Simulation summary

r2SCAN gives the (111) surface of ZnSe (space group F-43m) (19.6 Å slab, with a stepped cut in a cell of 8.02 × 8.02 Å at 60°, on one of the slab's two faces, for the Se atom 0.82 Å below the outermost atom) (remark: may depend on the slab's thickness) a QTAIM atomic charge of -0.85 e and a shortest Se-Zn interatomic distance of 2.391 angstrom.
HSE06 gives Tc on Zn's site in wurtzite ZnO (space group P63mc) (charge +1, spin 2, about Cs symmetry, nucleus: O with 3 Zn at 1.95 to 2.03 Å and 1 Tc at 2.05 Å, 2.05 Å from the atom with the most spin, mean of 2 alike) an isotropic part of the ¹⁷O hyperfine tensor of -8.58 MHz, a uniaxial hyperfine constant b of the oxygen-17 nucleus (A∥ = a + 2b) of 1.18 MHz, an eQV_zz/h at the ¹⁷O nucleus of 0.92 MHz, an asymmetry parameter η of 0.09, a Voronoi spin population of the atom of 0.153 electrons and a l = 0 projected spin population in the atom's PAW sphere of 0.004 electrons.